PBEsol run on NbW4AlN6 [No. 156], V_N^0 center (site 2 of 6), 48-atom cell finished: mean outward displacement of first-shell atoms from the defect site = -0.152 Å, largest atomic shift in the host crystal = 0.284 Å
r2SCAN run on ScRh6As4 [No. 187], V_Rh^0 center (11-fold site), 33-atom cell finished: mean outward displacement of first-shell atoms from the defect site = -0.038 Å, largest atomic shift in the host crystal = 0.162 Å
r2SCAN run on V2Ru3Ir3 [No. 6], v_Ir^0 center (site 1 of 3), 32-atom cell finished: mean outward displacement of first-shell atoms from the defect site = -0.009 Å, largest atomic shift in the host crystal = 0.073 Å
r2SCAN run on SrPdNiSb2 [No. 129], V_Ni^0 center, 30-atom cell finished: mean outward displacement of first-shell atoms from the defect site = 0.070 Å, largest atomic shift in the host crystal = 0.127 Å
r2SCAN run on RhCo2Pt [P4/mmm], neutral Pt vacancy, 32-atom cell finished: mean outward displacement of first-shell atoms from the defect site = -0.057 Å, largest atomic shift in the host crystal = 0.059 Å
r2SCAN run on V2CoNiSi2 [No. 166], v_Ni^0 center, 24-atom cell finished: mean outward displacement of first-shell atoms from the defect site = -0.187 Å, largest atomic shift in the host crystal = 0.351 Å
r2SCAN+D3(BJ) run on VSnS3Te [No. 156], v_V^0 center, 24-atom cell finished: mean outward displacement of first-shell atoms from the defect site = -0.009 Å
r2SCAN run on GaAl6P3As4 [No. 2], Ga_As^0 center (next to 4 Al and 2 Ga), 28-atom cell finished: mean outward displacement of first-shell atoms from the defect site = 0.145 Å, largest atomic shift in the host crystal = 0.276 Å
r2SCAN run on Mg2Au3Ag4 [C2/m], neutral Ag vacancy (next to 4 Ag, 4 Au and 4 Mg), 36-atom cell finished: mean outward displacement of first-shell atoms from the defect site = -0.044 Å, largest atomic shift in the host crystal = 0.090 Å
r2SCAN+rVV10 run on Sn2ZnO3 [No. 31], V_Zn^0 center, 24-atom cell finished: mean outward displacement of first-shell atoms from the defect site = 0.059 Å, largest atomic shift in the host crystal = 1.311 Å
r2SCAN run on HfMo2N3 [No. 182], V_Mo^0 center (site 2 of 2), 36-atom cell finished: mean outward displacement of first-shell atoms from the defect site = 0.059 Å, largest atomic shift in the host crystal = 0.233 Å
r2SCAN run on AgF3 [Im-3], neutral F vacancy, 32-atom cell finished: mean outward displacement of first-shell atoms from the defect site = -0.035 Å, largest atomic shift in the host crystal = 0.248 Å
r2SCAN run on Cd2Hg2SSe3 [No. 156], V_S^0 center, 32-atom cell finished: mean outward displacement of first-shell atoms from the defect site = -0.107 Å, largest atomic shift in the host crystal = 1.242 Å
r2SCAN run on LaCu4Ga6 [No. 187], V_Cu^0 center (9-fold site), 33-atom cell finished: mean outward displacement of first-shell atoms from the defect site = -0.094 Å, largest atomic shift in the host crystal = 0.177 Å
r2SCAN run on CsAuCdSe2 [No. 12], Cd_Au^0 center, 30-atom cell finished: mean outward displacement of first-shell atoms from the defect site = 0.061 Å, largest atomic shift in the host crystal = 0.229 Å
r2SCAN run on GeSi2 [No. 115], Ge_Si^0 center (site 4 of 5), 48-atom cell finished: mean outward displacement of first-shell atoms from the defect site = 0.032 Å, largest atomic shift in the host crystal = 0.032 Å